With LDA, we obtain for GeSi2N4 (P21/m) (remark: doubtful: it includes the strain energy of another functional's geometry) an enthalpy of formation of -1.20 eV atom⁻¹.

With PET-OMat-S (machine-learned potential), we obtain for GaAlAsSb (Pm) an enthalpy of formation of -0.25 eV atom⁻¹.

Calculations on ordered Hf0.75Zr0.25N (Pm-3m) with PBE yield an enthalpy of formation of -1.71 eV atom⁻¹.

Calculations on SiO2 (silicon dioxide) (Pna21) with r²SCAN yield an enthalpy of formation of -3.02 eV atom⁻¹. As measured, SiO2 (alpha quartz, P3121) has a formation enthalpy of -910.94 kJ/mol.